Crystal  Space group  Case  Method  Remark  Result
Zn<sub>2</sub>STe  R3m  (0001) in-plane biaxial strain of +1.6%  GLLB-SC  -  hole effective mass m<sub>h</sub>* harmonically averaged over directions 0.253 m_e
Sr<sub>2</sub>HfPbO<sub>6</sub>  Fm-3m  -  WC  -  hole effective mass m<sub>h</sub>* harmonically averaged over directions 1.240 m_e
ScGe<sub>2</sub>SbTe<sub>5</sub>  P3m1  (0001) in-plane biaxial strain of -1.5%  rev-vdW-DF2  -  hole effective mass m<sub>h</sub>* harmonically averaged over directions 0.126 m_e; E<sub>strained</sub> − E<sub>unstrained</sub> 3.559 meV per atom; mean in-plane stress σ<sub>∥</sub> (positive = tensile) -1.294 GPa
B<sub>2</sub>O<sub>3</sub>  R-3c  -  GLLB-SC  doubtful  hole effective mass m<sub>h</sub>* harmonically averaged over directions 1.942 m_e
Ce3HfO8  C2/m  -  PBEsol  doubtful  hole effective mass m<sub>h</sub>* harmonically averaged over directions 1.891 m_e
W4S3Se5  Pm  +2.4% shear strain between [010] and [001]  GFN1-xTB (tight binding)  -  hole effective mass m<sub>h</sub>* harmonically averaged over directions 0.725 m_e; E<sub>strained</sub> − E<sub>unstrained</sub> 0.506 meV per atom; shear stress 0.368 GPa
ScYO<sub>3</sub>  C2/m  -  PBE  doubtful  hole effective mass m<sub>h</sub>* harmonically averaged over directions 1.319 m_e
BaCaZr<sub>2</sub>O<sub>6</sub>  Amm2  -  BLYP  doubtful  hole effective mass m<sub>h</sub>* harmonically averaged over directions 1.892 m_e
BaSrTi2O6  P4/mmm  -2.4% biaxial strain in the (100) plane  PBE  doubtful  hole effective mass m<sub>h</sub>* harmonically averaged over directions 1.162 m_e
HfZrTi<sub>2</sub>O<sub>8</sub>  Cm  -  PBE  doubtful: the cell may not be fully relaxed  hole effective mass m<sub>h</sub>* harmonically averaged over directions 2.748 m_e
MgVAsO6  Cm  at 1.5 GPa  PBEsol  doubtful  hole effective mass m<sub>h</sub>* harmonically averaged over directions 2.802 m_e
Hf2Zr3S7Se3  P3m1  +3% biaxial strain in the (0001) plane  LAK  -  hole effective mass m<sub>h</sub>* harmonically averaged over directions 0.917 m_e